At the HISS level, oxygen vacancy (V_O) close to the interface between amorphous Al2O3 and amorphous SiO2 (6.1 Å into the amorphous SiO2 from interface 1, total charge 0, reaction: among the atoms of Si-Si + HF, a step that breaks F-H and forms Si-H and Si-F) (remark: one path at one site in one model; a more direct path may be much lower; may include a change elsewhere in the stack; not checked against measurements) shows an energy of the transition state relative to the neutral site alone and HF in the gas of -0.05 eV.
According to HSE06 on r2SCAN geometries, an O atom (bonded to 2 Ga and 2 Zn at 1.87 to 2.26 Å) in amorphous In-Ga-Zn oxide (In:Ga:Zn = 1:3:2) (defect-free, quenched sample 6) (remark: such values missed their lab check; a learned potential made the glass) has a quadrupole coupling C_Q of ¹⁷O of 3.20 MHz.